| Crystal | Symmetry | Case | expt. | Theory | Calculated minimum direct energy gap [eV] |
|---|---|---|---|---|---|
| ZnGaInO$_4$ | No. 160 | under biaxial strain of +2% in the (0001) plane, other dimensions fixed | unstrained ZnGaInO4 (R-3m): band gap = 3.5 eV (single crystal) | GGA-PBE | 0.966 |